| compound | space group | system | functional | remark | result |
|---|---|---|---|---|---|
| Al2GaB2P5 | Cm | +3% uniaxial strain along [010] | DFT-HSE06 | without LO-TO splitting | highest Γ-point phonon frequency 711 cm⁻¹ |
| Pt2AuCu | P4/mmm | - | DFT (LDA) | - | near-Fermi-level density of states (DOS, window half-width ≈ 0.2 eV) 0.943 states/eV per atom; Fermi velocity averaged over the Fermi surface 3.857 10⁵ m/s |